N12 predicts that monoclinic FePd8CuNi (space group Cm) (remark: doubtful: it includes the strain energy of another functional's geometry) has a mixing energy relative to FePd8Cu2 and FePd8Ni2 in the C2/m structure of 3.112 meV per atom.